First-principles data

clean (0001) facet of Ru, reaction Ru(EtCp)2 → C14H17Ru* + H* (by C-H scission; Ru(EtCp)2 = bis(ethylcyclopentadienyl)ruthenium) at a full inhibitor layer of N,N-dimethylaniline (bound by PhNMe2 → C8H10N* + ½ H2; 1.9 per nm²), less one molecule per cell,, simulation cell cross-section 1.57 nm² / r²SCAN+rVV10 (remark: not checked against measurements) / final-state energy with products adsorbed, relative to reactants at infinite separation -1.97 eV
surface reaction BF$_{3}$_ads → BF$_{2}$_ads + F_ads on single-crystal Mo(110) / r²SCAN+rVV10//rev-vdW-DF2 (remark: not checked against measurements) / reaction energy at infinite separation of the adsorbed species 0.11 eV